In experiments on CrIr3 (Pm-3m), a = 3.801 Å (α', ordered Cu3Au type).
Q: What does DFT (r2SCAN) give for CrIr3 in Pm-3m, cubic?
A: The cell length a is 3.806 angstrom.

Task: estimate the DFT (r2SCAN) result for Sc6Zn5Si in Cmmm, orthorhombic.
Answer: cell length a 4.689 angstrom, unit-cell parameter b 14.12 angstrom, c 6.615 angstrom, ρ_calc 4.737 g cm⁻³, average nearest-neighbour interatomic distance 2.822 angstrom and minimum distance between any two atoms 2.788 angstrom

Task: estimate the DFT (r2SCAN) result for SnCdSSe in Pmmn, orthorhombic.
Answer: cell length a 4.072 angstrom, unit-cell parameter b 5.786 angstrom, c 8.113 angstrom, ρ_calc 5.945 g cm⁻³, average nearest-neighbour interatomic distance 2.801 angstrom and average distance from Se to its 6 nearest neighbors 2.900 angstrom

Task: estimate the DFT (r2SCAN) result for a Cl atom occupying a Se lattice site (site 2 of 2) in La6IrP2Se3 in P-1, triclinic (1/9 substitution).
Answer: cell length a 4.258 angstrom, unit-cell parameter b 8.732 angstrom, c 9.603 angstrom, ⟨d_NN⟩ (dopant site, 6-fold coordination) 3.183 angstrom and volume change per atom -0.247 %

Q: What does hybrid DFT (HSE06) give for S substituting for N (site 2 of 2) in orthorhombic BeSiN2 in Pna21 (1 in 32)?
A: The cell length a is 4.987 angstrom, the unit-cell parameter b is 5.760 angstrom, the c is 4.703 angstrom, the ⟨d_NN⟩ (dopant site, 4-fold coordination) is 2.084 angstrom and the volume change per atom is 1.973 %.

Task: estimate the DFT (PBEsol) result for Ru4IrCo5 in P3m1, trigonal.
Answer: cell length a 2.629 angstrom and c 20.32 angstrom

Q: What does r2SCAN+rVV10 give for a Bi atom occupying a Pt lattice site in platinum(IV) selenide (PtSe2) in R-3m, rhombohedral (1/8 substitution)?
A: The cell length a is 3.738 angstrom, the c is 33.59 angstrom, the ⟨d_NN⟩ (dopant site, 6-fold coordination) is 2.798 angstrom and the volume change per atom is 2.738 %.

Task: estimate the DFT (r2SCAN) result for a Cd atom occupying an In lattice site in 2H-indium(III) arsenide (1/18 substitution).
Answer: cell length a 4.306 angstrom, c 7.080 angstrom, ⟨d_NN⟩ (dopant site, 4-fold coordination) 2.636 angstrom and volume change per atom -0.179 %

Task: estimate the DFT (r2SCAN) result for a Ti atom occupying a Hf lattice site in ordered Hf0.5Zr0.5V2 in F-43m, cubic (1/4 substitution).
Answer: cell length a 7.288 angstrom, ⟨d_NN⟩ (dopant site, 16-fold coordination) 3.007 angstrom and volume change per atom -0.911 %

Q: What does DFT (PBEsol) give for a (100)-oriented film of SrCu2As2 (film thickness ~11 Å, plane indexed on the ordered lattice)?
A: The cell length a is 4.260 angstrom, the unit-cell parameter b is 9.964 angstrom, the average nearest-neighbour interatomic distance is 2.564 angstrom and the z_max − z_min of the atomic positions is 8.707 angstrom.

Task: estimate the hybrid DFT (HSE06) result for As substituting for Zn in Cu2ZnSiSe4 in Pmn21 (1 in 4).
Answer: cell length a 7.987 angstrom, unit-cell parameter b 6.739 angstrom, c 6.516 angstrom, ⟨d_NN⟩ (dopant site, 4-fold coordination) 2.700 angstrom and volume change per atom 1.812 %

Q: What does DFT (r2SCAN) give for Rb2LiInF6 in Fm-3m?
A: The cell length a is 8.381 angstrom.